Computed values

crystal & symmetry & system & theory & remark & result \\
\hline
MoZrSe$_{2}$Te$_{2}$ & Cm & -1% [001] uniaxial strain & PBE+D3(BJ) & - & average DOS within approximately ±0.2 eV of the Fermi level 0.520 states/eV per atom; E(ε) − E(0) 0.710 meV atom⁻¹; uniaxial tensile stress (negative in compression) -0.944 GPa \\
SnVTe$_{4}$ & P$\bar{3}$m1 & - & r2SCAN+rVV10 & - & average DOS within approximately ±0.2 eV of the Fermi level 0.589 states/eV per atom; spin polarization ratio near the Fermi energy 63.35 %; largest on-site spin moment 1.939 μB \\
CuNbBr$_{2}$F & P2/m & - & r2SCAN meta-GGA & doubtful: a missing or small moment may come from starting with too little spin, or none & average DOS within approximately ±0.2 eV of the Fermi level 0.780 states/eV per atom \\
TaTiSiGe & Pmmm & (001) biaxial strain, ε = +1.5% & DFT (PBEsol) & - & average DOS within approximately ±0.2 eV of the Fermi level 0.487 states/eV per atom; E(ε) − E(0) 4.229 meV atom⁻¹; average in-plane normal stress (+ tensile, − compressive) 2.863 GPa \\
Pd$_{2}$IrTiSi$_{4}$ & Pm & (001) biaxial strain, ε = +1% & DFT (PBE) & - & average DOS within approximately ±0.2 eV of the Fermi level 0.289 states/eV per atom \\
Ga4N & Pm-3m & on the lattice of Ni4N & WC & - & average DOS within approximately ±0.2 eV of the Fermi level 0.302 states/eV per atom \\
ZnSnN$_{2}$ (zinc tin nitride) & P3m1 & with the lattice vectors of MnSnN$_{2}$ & DFT-LDA & - & average DOS within approximately ±0.2 eV of the Fermi level 0.142 states/eV per atom \\
InCoAu$_{2}$ & P3m1 & with the lattice vectors of Au$_{2}$AgIn & DFT-LDA & - & average DOS within approximately ±0.2 eV of the Fermi level 1.021 states/eV per atom; average v$_{F}$ 2.573 10⁵ m/s; spin polarization ratio near the Fermi energy -68.49 %; largest on-site spin moment 1.616 μB \\